- Ga3Hf5 [P6_3/mcm, no. 193], neutral native gallium interstitial, supercell of 32 atoms: MS2 (remark: doubtful: the average over energy may be far from the value at the Fermi level itself, and can even change the other way) DOS within ~0.4 eV of EF 0.751 states/eV per atom
- Co4MoV3Si4 [P-43m, no. 215]: DFT-PBE (remark: doubtful) DOS within ~0.4 eV of EF 0.431 states/eV per atom
- Sn2Cu3Ag3 [Pmm2, no. 25], indium incorporated on the tin sublattice (site 2 of 2), 25% In-doped: DFT-PBEsol (remark: doubtful) DOS within ~0.4 eV of EF 0.247 states/eV per atom
- Zr2CSe [R-3m, no. 166]: DFT-PBE (remark: doubtful) DOS within ~0.4 eV of EF 0.312 states/eV per atom
- PtTe [R-3m, no. 166], antimony incorporated on the tellurium sublattice, 25% Sb-doped: DFT (LDA) DOS within ~0.4 eV of EF 0.488 states/eV per atom
- Co2Nb [Fd-3m, no. 227]: DFT-PBE DOS within ~0.4 eV of EF 1.498 states/eV per atom
- technetium (Tc) [Fm-3m, no. 225], substitutional ruthenium, site fraction 1/27: DFT-PBE DOS within ~0.4 eV of EF 1.098 states/eV per atom
- WMoNbS6 [P1, no. 1]: rSCAN (remark: doubtful) DOS within ~0.4 eV of EF 0.313 states/eV per atom
- ordered Hf0.75Zr0.25C [Pm-3m, no. 221]: DFT-PBEsol DOS within ~0.4 eV of EF 0.152 states/eV per atom, ΔE_mix vs. Fm-3m ZrC and Fm-3m HfC 3.345 meV per atom
- WNbS4 [P-6m2, no. 187], neutral oxygen interstitial defect, supercell of 24 atoms: DFT-PBE DOS within ~0.4 eV of EF 0.293 states/eV per atom
- TaMoS3Se [P3m1], Bi substituting for S (site 1 of 3), 1 in 12: r²SCAN+D3(BJ) DOS within ~0.4 eV of EF 0.266 states/eV per atom
- Zn4AuY [P6/mmm, no. 191]: DFT-PBE DOS within ~0.4 eV of EF 0.402 states/eV per atom, Voigt–Reuss–Hill shear modulus 27.82 GPa, Hill-averaged Young's modulus 75.11 GPa, second-order elastic constant C11 143.5 GPa, second-order elastic constant C12 57.37 GPa, second-order elastic constant C13 61.53 GPa